Computed values

Formula	Functional	Remark	Adsorption energy ΔE_ads (exothermic negative) [eV]	ΔEf [CH4(g)/H2(g) reference] [eV]
CH2CCH2 adsorbed on Mo/N-terminated β-Mo2N(001)	r2SCAN+rVV10//rev-vdW-DF2	the same calculation in rev-vdW-DF2 missed its lab check	-3.25	1.95